DFT results

| compound | symmetry | system | theory | remark | highest spin moment of any atom [Bohr magnetons] |
|---|---|---|---|---|---|
| ZrVF6 | I4/mmm | - | PBEsol+U | - | 2.221 |
| tetragonal Ba2CaRuSe6 | I4/m, #87 | +2.4% biaxial strain in the (001) plane, other dimensions held | HSE06 | - | 0.027 |
| Ba3FeSn2O9 | P-3m1 | at 5 GPa | PBEsol+SOC | doubtful: the smearing may have much effect on the result | 3.194 |
| orthorhombic BaCu3O4 | Cmmm, #65 | - | HSE06 | doubtful | 0.646 |